DFT results

1. Hf2TiN2 (space group No. 166), +1.12% shear strain between [0001] and [1-100]: PBEsol total energy per atom referenced to zero strain 0.579 meV atom⁻¹, shearing stress (τ) 1.217 GPa
2. InGaBP3 (space group P3m1), -3% uniaxial strain along [0001], other dimensions held: AM05 total energy per atom referenced to zero strain 11.88 meV atom⁻¹, longitudinal stress in uniaxial tension (+) or compression (−) -6.829 GPa
3. Ga3P2As (space group No. 156), +3% biaxial strain in the (0001) plane, other dimensions held: r2SCAN-L total energy per atom referenced to zero strain 24.41 meV atom⁻¹, average of the two in-plane principal stresses (tension taken as positive) 5.074 GPa
4. CdAlSbSe (space group R3m), -3% biaxial strain in the (0001) plane: PBEsol total energy per atom referenced to zero strain 16.76 meV atom⁻¹, average of the two in-plane principal stresses (tension taken as positive) -3.234 GPa
5. GaNbO4 (space group No. 12), +4.5% biaxial strain in the (010) plane, other dimensions held: PET-MAD-S 1.6 (machine-learned potential) total energy per atom referenced to zero strain 52.43 meV atom⁻¹, average of the two in-plane principal stresses (tension taken as positive) 12.97 GPa
6. Ni2PtAg3Bi6 (space group No. 148), -1% biaxial strain in the (0001) plane: PET-OMAD-S (machine-learned potential) total energy per atom referenced to zero strain 1.498 meV atom⁻¹, average of the two in-plane principal stresses (tension taken as positive) -1.058 GPa
7. SnGeSSe (space group No. 160), +4.5% biaxial strain in the (0001) plane, other dimensions held: MS0 total energy per atom referenced to zero strain 29.36 meV atom⁻¹, average of the two in-plane principal stresses (tension taken as positive) 4.409 GPa
8. RbAsCl3F (space group No. 1), -3% biaxial strain in the (001) plane: SevenNet-l3i5 (machine-learned potential) (remark: doubtful: it relaxed to a cell whose proportions differ from the given one's by over 8%) total energy per atom referenced to zero strain 2.383 meV atom⁻¹, average of the two in-plane principal stresses (tension taken as positive) -0.448 GPa
9. In2GaN3 (space group No. 164), +1% biaxial strain in the (0001) plane: PET-OMat-S+D3(BJ) (machine-learned potential) total energy per atom referenced to zero strain 2.995 meV atom⁻¹, average of the two in-plane principal stresses (tension taken as positive) 4.052 GPa
10. MgCdSe2 (space group P-4m2), +1.5% biaxial strain in the (100) plane: LDA total energy per atom referenced to zero strain 2.771 meV atom⁻¹, average of the two in-plane principal stresses (tension taken as positive) 1.198 GPa
11. BN (space group No. 187), +1.5% uniaxial strain along [0001]: r2SCAN+rVV10 total energy per atom referenced to zero strain 0.222 meV atom⁻¹, longitudinal stress in uniaxial tension (+) or compression (−) 0.518 GPa
12. HfSiC2 (space group No. 26), -3.6% biaxial strain in the (001) plane, other dimensions held: PBEsol total energy per atom referenced to zero strain 53.89 meV atom⁻¹, average of the two in-plane principal stresses (tension taken as positive) -20.63 GPa
13. hcp Ru (space group P63/mmc), +2% uniaxial strain along [1-100]: GFN1-xTB (tight binding) total energy per atom referenced to zero strain 6.448 meV atom⁻¹, longitudinal stress in uniaxial tension (+) or compression (−) 6.510 GPa
14. 2H-WS2 (space group P63/mmc), -0.75% biaxial strain in the (0001) plane: GFN1-xTB (tight binding) (remark: doubtful: it relaxed to a cell whose proportions differ from the given one's by over 8%) total energy per atom referenced to zero strain 1.461 meV atom⁻¹, average of the two in-plane principal stresses (tension taken as positive) -1.844 GPa
15. Li2NaTaS4 (space group No. 111), +3% biaxial strain in the (001) plane: MACE-MPA-0 (machine-learned potential) total energy per atom referenced to zero strain 6.271 meV atom⁻¹, average of the two in-plane principal stresses (tension taken as positive) 1.006 GPa
16. In3GaTeS3 (space group No. 6), +1% biaxial strain in the (001) plane: LDA (remark: doubtful: it relaxed to a cell whose proportions differ from the given one's by over 8%) total energy per atom referenced to zero strain 0.927 meV atom⁻¹, average of the two in-plane principal stresses (tension taken as positive) 0.698 GPa
17. SnGe3SeTe3 (space group No. 6), -1.5% biaxial strain in the (001) plane: rVV10 total energy per atom referenced to zero strain 2.861 meV atom⁻¹, average of the two in-plane principal stresses (tension taken as positive) -1.036 GPa
18. Mg2PbSiSb4 (space group No. 82), -0.8% biaxial strain in the (001) plane: PBEsol total energy per atom referenced to zero strain 0.590 meV atom⁻¹, average of the two in-plane principal stresses (tension taken as positive) -0.364 GPa
19. Cs2K2Mg4SbAs3 (space group No. 107), -0.75% biaxial strain in the (001) plane: r2SCAN total energy per atom referenced to zero strain 0.591 meV atom⁻¹, average of the two in-plane principal stresses (tension taken as positive) -0.411 GPa
20. GaAl2P2As (space group No. 156), +2% uniaxial strain along [11-20], other dimensions held: PBEsol+D3(BJ) total energy per atom referenced to zero strain 3.844 meV atom⁻¹, longitudinal stress in uniaxial tension (+) or compression (−) 2.973 GPa
21. laitakarite (Bi4Se3) (space group No. 166), -4.5% uniaxial strain along [1-100], other dimensions held: MACE-MPA-0+D3(BJ) (machine-learned potential) total energy per atom referenced to zero strain 14.95 meV atom⁻¹, longitudinal stress in uniaxial tension (+) or compression (−) -3.604 GPa
22. Mg3ZnSeTe3 (space group No. 8), -0.75% biaxial strain in the (100) plane: r2SCAN total energy per atom referenced to zero strain 0.856 meV atom⁻¹, average of the two in-plane principal stresses (tension taken as positive) -0.605 GPa
23. CsTlCu2Br3Cl (space group P1), -1.2% biaxial strain in the (001) plane: PBEsol total energy per atom referenced to zero strain 0.539 meV atom⁻¹, average of the two in-plane principal stresses (tension taken as positive) -0.215 GPa
24. Na3InP2 (space group No. 72), -3% biaxial strain in the (001) plane, other dimensions held: WC total energy per atom referenced to zero strain 7.052 meV atom⁻¹, average of the two in-plane principal stresses (tension taken as positive) -1.662 GPa
25. KInC2O6 (space group R-3), +1.6% biaxial strain in the (0001) plane: TM total energy per atom referenced to zero strain 1.904 meV atom⁻¹, average of the two in-plane principal stresses (tension taken as positive) 1.568 GPa
26. Ni3C (space group R-3c), +1% biaxial strain in the (10-10) plane: PET-OMAD-S (machine-learned potential) total energy per atom referenced to zero strain 1.528 meV atom⁻¹, average of the two in-plane principal stresses (tension taken as positive) 2.617 GPa
27. ZrNiAl-type LaPdSn, +4.5% uniaxial strain along [11-20], other dimensions held: CHGNet 0.3.0 (machine-learned potential) total energy per atom referenced to zero strain 10.89 meV atom⁻¹, longitudinal stress in uniaxial tension (+) or compression (−) 3.026 GPa
28. TlGaSSe (space group No. 12), +3% uniaxial strain along [100]: SCAN+rVV10 total energy per atom referenced to zero strain 3.393 meV atom⁻¹, longitudinal stress in uniaxial tension (+) or compression (−) 1.388 GPa
29. Al5PBi2Sb2 (space group R3m), +0.8% biaxial strain in the (0001) plane: r2SCAN total energy per atom referenced to zero strain 1.367 meV atom⁻¹, average of the two in-plane principal stresses (tension taken as positive) 0.942 GPa
30. In2GaTe2Se (space group P-3m1), +3% biaxial strain in the (11-20) plane, other dimensions held: HSEsol total energy per atom referenced to zero strain 16.92 meV atom⁻¹, average of the two in-plane principal stresses (tension taken as positive) 3.256 GPa
31. CsRbOsO2F4 (space group No. 8), -1.5% biaxial strain in the (001) plane: SOGGA11 total energy per atom referenced to zero strain 1.961 meV atom⁻¹, average of the two in-plane principal stresses (tension taken as positive) -0.551 GPa
32. RbK2LaBr6 (space group R3), -1% biaxial strain in the (0001) plane: PBEsol total energy per atom referenced to zero strain 0.469 meV atom⁻¹, average of the two in-plane principal stresses (tension taken as positive) -0.183 GPa